[RPBE] NbWTi₂O₈ (P2/m), +2% biaxial strain in the (010) plane: density of states within about 0.4 eV of the Fermi level = 0.468 states/eV per atom
[DFT-PBEsol] Hf2TiNiSi8 (Pm), +1.5% biaxial strain in the (001) plane: density of states within about 0.4 eV of the Fermi level = 0.291 states/eV per atom, energy relative to the unstrained cell = 3.612 meV/atom, mean in-plane stress, positive in tension = 2.436 GPa
[DFT-PBE] SbB₅P₆ (Cm): density of states within about 0.4 eV of the Fermi level = 0.156 states/eV per atom
[optB88-vdW] Nb₃W₃C₂N₄ (Cm): density of states within about 0.4 eV of the Fermi level = 0.176 states/eV per atom
[BLYP] HfZrNb₂O₈ (P2/m): density of states within about 0.4 eV of the Fermi level = 0.640 states/eV per atom
[rev-vdW-DF2] SbTiO₃ (P4mm) (remark: not the ground state): density of states within about 0.4 eV of the Fermi level = 0.399 states/eV per atom, largest spin moment on one atom = 0.517 μB
[DFT-PBEsol] La₂Ru₆InSi₃ (Pmm2), +3% uniaxial strain along [001]: density of states within about 0.4 eV of the Fermi level = 0.810 states/eV per atom, uniaxial stress, positive in tension = 2.100 GPa
[BLYP] ReMoO₆ (Imma), at 4.5 GPa: density of states within about 0.4 eV of the Fermi level = 0.180 states/eV per atom
[DFT-PBE] CoCu₅Sn₆ (P-3m1), +2% uniaxial strain along [1-100], other dimensions held: density of states within about 0.4 eV of the Fermi level = 0.477 states/eV per atom, energy relative to the unstrained cell = 2.602 meV/atom, uniaxial stress, positive in tension = 2.361 GPa
[GFN1-xTB (tight binding)] NbW₃S₇Se (Pm), +2% biaxial strain in the (001) plane (remark: doubtful: the average over energy may be far from the value at the Fermi level itself, and can even change the other way): density of states within about 0.4 eV of the Fermi level = 0.335 states/eV per atom
[DFT-PBEsol] CaHfAl₅Sb₅ (Cm): density of states within about 0.4 eV of the Fermi level = 0.430 states/eV per atom
[WC] Pd₄Au₃Ag₂In₃ (P-3m1), at 12 GPa: density of states within about 0.4 eV of the Fermi level = 0.320 states/eV per atom